Within r2SCAN, substitutional C on the Si sublattice with added H, close to the interface of SiO2 on Si(001) (model 3) (3.6 Å deep in Si, measured from interface 1) (remark: one site in one model; shallow levels aren't counted) is found to have a q(EF = E_VBM), Si of 0.00 e and a thermodynamically stable charge state for EF at the Si CBM of -1 e.